Y3NiSn3 in C2/m, monoclinic was studied in r2SCAN, where its total magnetic moment per atom equals 0.00 Bohr magnetons per atom. Ir2TiGe in Fm-3m, cubic was studied in r2SCAN, where its total magnetic moment per atom equals 0.50 Bohr magnetons per atom. Within r2SCAN, CeCu4Ag in F-43m (remark: the magnetic order is undecided) is found to have a total magnetic moment per atom of 0.14 Bohr magnetons per atom. Within r2SCAN, poitevinite (CuSO4·H2O) is found to have a total magnetic moment per atom of 0.00 Bohr magnetons per atom. Within r2SCAN, D019 NbCo3 is found to have a total magnetic moment per atom of 0.00 Bohr magnetons per atom. Measurements on NbCo3 (C15, Fd-3m) find a saturation moment per atom of 0.128 μB. GaTeI in P21/c was studied in r2SCAN, where its total magnetic moment per atom equals 0.00 Bohr magnetons per atom. Within r2SCAN, VRu2Ir2 in C2/c is found to have a total magnetic moment per atom of 0.00 Bohr magnetons per atom. α-GaO(OH) was studied in r2SCAN, where its total magnetic moment per atom equals 0.00 Bohr magnetons per atom. Within r2SCAN+rVV10, Ba2ZnSe3 in Pnma, orthorhombic is found to have a total magnetic moment per atom of 0.00 Bohr magnetons per atom. Co4Ge3As in Pmn21, orthorhombic was studied in r2SCAN, where its total magnetic moment per atom equals 0.00 Bohr magnetons per atom. Cs2Pd6B3 in P-3 was studied in r2SCAN, where its total magnetic moment per atom equals 0.00 Bohr magnetons per atom. Within r2SCAN+rVV10, Zn4In3Ga3As6Te4 in Pc, monoclinic is found to have a total magnetic moment per atom of 0.00 Bohr magnetons per atom.